Simulation summary

We ran r²SCAN on the Hf-Co-Sn compound HfCoSn (space group P-62c, hexagonal) and found that its density of states N(E) averaged over approximately E_F ± 0.4 eV is 0.397 states/eV per atom.

We ran vdW-DF2 on a neutral indium vacancy defect in iridium indium oxide (IrInO4) (space group P2/c, monoclinic) (periodic cell with 24 atoms) and found that its density of states N(E) averaged over approximately E_F ± 0.4 eV is 0.636 states/eV per atom.

We ran r²SCAN+SOC on Ga5NAs4 (space group Imm2) and found that its density of states N(E) averaged over approximately E_F ± 0.4 eV is 0.020 states/eV per atom.

We ran HSE12s on hafnium germanide (Hf2Ge) (space group I4/mcm, tetragonal) and found that its density of states N(E) averaged over approximately E_F ± 0.4 eV is 0.296 states/eV per atom.